Formula; Case; Functional; Remark; Result
reaction NiCp(NO)* → Ni(cyclo[CCHCHCHCH])(NO)* + H* on Ni-terminated δ-Ni2Si(100) (axes b < a < c) precovered with 13.4 Si per nm²; slab cell with a surface area of 1.05 nm²; RPBE//rev-vdW-DF2; "an adsorbed state may be short-lived; the surface itself rearranges"; activation barrier from the adsorbed reactant 1.88 eV
Ta(CH3O)(NH2)* → Ta(NH2)* + CH3O* on the N-terminated ε-TaN(10-11) surface; -; RPBE//rev-vdW-DF2; -; activation barrier from the adsorbed reactant 1.12 eV
reaction Hf(HCl)Cp2NCl* → HfCp2NCl* + HCl* on Hf/N-terminated HfN(100); -; RPBE//rev-vdW-DF2; "a reactant or product has no intact minimum; the top lies below the separated reactants or products"; activation barrier from the adsorbed reactant -0.04 eV
surface dissociation step RuO4* + * → RuO3* + O* on Al/Ru-terminated RuAl(110); -; RPBE//rev-vdW-DF2; "it probably has a faster way to split; further bonds break past the saddle"; "activation barrier from the adsorbed reactant 0.25 eV; energy of the transition state relative to the gas-phase reactant -3.86 eV"
CCF2(ads) → CF2(ads) + C(ads) on Rh(100); -; optB88-vdW//rev-vdW-DF2; the same calculation in rev-vdW-DF2 missed its lab check; activation barrier from the adsorbed reactant 1.00 eV
HCl* dissociation to Cl* + H* on Si-terminated NbSi2(10-12) at a preadsorbed F density of 13.7 nm⁻²; slab cell with a surface area of 1.53 nm²; RPBE//rev-vdW-DF2; "the surface itself rearranges; the layer rearranges into a higher form than its reference, and a lower one may exist; may include a further rebuilding of the surface"; "activation barrier from the adsorbed reactant 0.64 eV; reverse activation barrier from the separately adsorbed products 0.96 eV"
reaction MoH2(EtCp)2* → MoH(EtCp)2* + H* on Mo(110) precovered with 9.1 CO per nm²; slab cell with a surface area of 1.75 nm²; optB88-vdW//rev-vdW-DF2; "the same calculation in rev-vdW-DF2 missed its lab check on clean surfaces' barriers; an adsorbate's ring lies on the surface, and has nearly left its metal; an adsorbed state may be short-lived"; activation barrier from the adsorbed reactant 0.35 eV
bond scission in adsorbed cyclo[CH2CH2CHCHCH] yielding CpH(ads) and H(ads) on Ti5Si3(0001) with a terminating layer of Si and Ti; -; r2SCAN+rVV10//rev-vdW-DF2; "the same calculation in rev-vdW-DF2 missed its lab check; run without spin, with rev-vdW-DF2's change with spin added; the program warned about an electronic state"; activation barrier from the adsorbed reactant 0.84 eV
reaction Al(N(CH3)2)* → Al* + N(CH3)2* on Al-terminated D023-ZrAl3(110); -; optB88-vdW//rev-vdW-DF2; "the same calculation in rev-vdW-DF2 missed its lab check; the barrier may be too low, as DFT didn't follow the whole path"; activation barrier from the adsorbed reactant 0.59 eV
AlHF2* → AlHF* + F* on the Al-terminated NiAl(100) surface; -; RPBE//rev-vdW-DF2; -; "activation barrier from the adsorbed reactant 0.41 eV; energy of the transition state relative to the gas-phase reactant -1.47 eV"
Si3H8(a) → SiH3SiH2(a) + SiH3(a) on Si-terminated TaSi2(10-12) with 7.9 adsorbed CH3 per nm²; slab cell with a surface area of 1.53 nm²; r2SCAN+rVV10//rev-vdW-DF2; "the same calculation in rev-vdW-DF2 missed its lab check on clean surfaces' barriers; the surface itself rearranges; the layer rearranges into a lower form than its reference; an adsorbed state may be short-lived; it may split as it lands; the layer has a lower arrangement that the search missed; counts from the reactant's rearranged layer; the top may be too high, as its layer is in a higher form than the reactant's; further bonds break past the saddle"; activation barrier from the adsorbed reactant 1.10 eV
surface reaction Ru(dmbd)(CO)3* -> Ru(CH3C(CH)C(CH2)CH3)(CO)3* + H* over the (0001) facet of Ru precovered with 7.5 NH per nm²; 1.59 nm² cell, dmbd: 2,3-dimethylbutadiene; rev-vdW-DF2; "this method missed its lab check on clean surfaces' barriers; a ligand is bound by another atom than usual; the layer has a lower arrangement that the search missed"; activation barrier from the adsorbed reactant 1.07 eV
HCl* → Cl* + H* on Si-terminated NiSi2(111) with 9.5 Cl/nm² preadsorbed; slab cell with a surface area of 1.15 nm²; r2SCAN+rVV10//rev-vdW-DF2; "the same calculation in rev-vdW-DF2 missed its lab check on clean surfaces' barriers; the surface itself rearranges; the layer rearranges into a higher form than its reference, and a lower one may exist"; "activation barrier from the adsorbed reactant 1.39 eV; reverse activation barrier from the separately adsorbed products 1.55 eV; energy of the transition state relative to the gas-phase reactant 1.18 eV; energy of the transition state less that on the clean surface, both relative to the gas 1.11 eV"
reaction IrCp(CO)2* → Ir(cyclo[CCHCHCHCH])(CO)2* + H* on Ir(111); -; rev-vdW-DF2; "this method missed its lab check; an adsorbate's ring lies on the surface, and has nearly left its metal"; activation barrier from the adsorbed reactant 0.69 eV
dissociation of adsorbed cyclo[CH(SiH)CHCHCHCH] into adsorbed Cp and SiH on the Si-terminated HfSi(210) surface (lattice parameters b < c < a); -; optB88-vdW//rev-vdW-DF2; the same calculation in rev-vdW-DF2 missed its lab check; activation barrier from the adsorbed reactant 0.53 eV
reaction Cu(dmap)2* → Cu(CH3N(CH3)CH2CH(CH2)O)(dmap)* + H* on Al-terminated θ-CuAl2(001) precovered with 3.8 CH3 per nm²; 1.83 nm² cell, dmap: 1-dimethylamino-2-propoxide; optB88-vdW//rev-vdW-DF2; "the same calculation in rev-vdW-DF2 missed its lab check on clean surfaces' barriers; the surface itself rearranges; the layer rearranges into a higher form than its reference, and a lower one may exist; a pose with a barely broken bond is lower; an adsorbed state may be short-lived; the search may have missed a lower arrangement of the layer"; activation barrier from the adsorbed reactant 1.54 eV